We ran r²SCAN+U on VTi2F9 [P2/m, No. 10] and found that its largest atomic moment is 1.62 μB, its magnetisation is 0.00 T and its lead of parallel spins over the best other order is -10 meV per magnetic atom. When PbNiPdF6 [P21] is calculated with r²SCAN+U, the largest atomic moment is 1.72 μB, the magnetisation is 0.00 T and the lead of parallel spins over the best other order is -116.5 meV per magnetic atom. We ran r²SCAN on MoCrMnO6 [P4_2nm, No. 102] and found that its largest atomic moment is 2.70 μB, its magnetisation is 0.00 T and its lead of parallel spins over the best other order is -18 meV per magnetic atom. When Ga3Zr5 [P6_3/mcm, No. 193] is calculated with r²SCAN, the largest atomic moment is 0.24 μB, the magnetisation is 0.09 T, the size of the spin polarisation at Fermi level is 13 % and the lead of parallel spins over the best other order is 5.2 meV per magnetic atom.